* Hf₃Ge₂ [P4/mbm], Ti-on-Hf substitution (4-fold site), 1-in-18 replacement: MACE-MPA-0 (machine-learned potential) energy of substitution 0.1 eV
* GaZnYO₄ [R3m], Ag-on-Zn substitution, 1-in-4 replacement: DFT-PBEsol energy of substitution 3.4 eV